Simulation summary

Calculations on Ga substituting for Zn (site 2 of 3) in ScHf2Zn9 [C2/m] (1 in 27) with HSE06 yield an average DOS within approximately ±0.4 eV of the Fermi level of 0.491 states/eV per atom.
Calculations on a (100) slab of ThCo₂P₂ (thorium cobalt phosphide) [P4/nmm] (slab thickness = 8.0 Å) with LDA yield an average DOS within approximately ±0.2 eV of the Fermi level of 0.751 states/eV per atom and a largest single-site spin moment (m_max) of 0.000 μB.